DFT results

Compound, Space group, Case, Functional, Remark, Result
La4Y2C3Se3, C2/m, -, HSE06, -, average volume per atom 23.1 Å^3/atom
intermetallic MoPd₂ (100) surface, "Cmcm, No. 63", 12.3 Å film, vdW-DF3-opt1, doubtful: it includes the strain energy of another functional's geometry, surface energy per unit area 2.57 J/m^2
Ba2CdP2, Cmc21, "(100) surface, 8.9 Å film", HSE06, -, VBM depth below vacuum 3.53 eV
intermetallic TiPd₂In (101̄0) surface, "P6₃/mmc, No. 194", 11.4 Å film, r²SCAN+SOC, doubtful: it includes the strain energy of another functional's geometry, surface energy per unit area 1.75 J/m^2